compound & symmetry & case & theory & energy relative to the unstrained cell [meV/atom] & uniaxial stress, positive in tension [GPa] \\
\hline
CdS & P42/mnm & -3.6% uniaxial strain along [110] & PET-MAD-S 1.6 (machine-learned potential) & 3.962 & -1.327 \\